Cs2NaAlP2 in Ibam
functional: HSE06
computed lowest direct bandgap: 2.52 eV

YPt$_2$Ge$_2$ in Fmmm, NSP calculation
functional: r²SCAN
D$_{calc}$: 11.10 g cm⁻³
cohesive energy of the solid: 5.54 eV atom⁻¹
density of states at the Fermi energy: 0.323 per eV per atom